First-principles data

Task: estimate the r²SCAN-D4//ωB97X-D3(BJ) result for the gas-phase dissociation Mo(MeCp)(CO) → Mo(CO) + MeCp (remark: not checked against measurements; a ground state's spin is unsure).
Answer: bond dissociation energy at 0 K 3.79 eV

Q: What does HISS give for the point defect H_i in monoclinic hafnium oxide in P2_1/c, #14 (net spin moment: 1 μB for charge 0, 0 μB for charge -1) (remark: one charge is never the lowest (negative U); such values missed their lab check)?
A: The vertical emission energy if radiative (electron capture at charge 0) is 1.15 eV and the vertical photoionization energy (electron release from charge -1) is 5.15 eV.